DFT results

r²SCAN predicts that a freestanding NW (wire axis ∥ [110], D = 0.58 nm) of Nb₃Al (space group Pm3̄n) (11 atoms per repeat, as Al3Nb8) (remark: partly reconstructed from the ideal cut; magnetic here, unlike the bulk, perhaps spuriously) has a mean bond-length relaxation (d_relaxed − d_ideal)/d_ideal from the ideal cut of -4.3 % and a max. NW cross-sectional width (nucleus to nucleus) of 4.8 Å.